DFT results

According to MS-B86bl, Zn-site Cu (Cu_Zn) in BeZnS₂ in I4̄2d, no. 122 (substitution level 1/8) has a largest local magnetic moment (spin contribution) of 0.373 μ_B.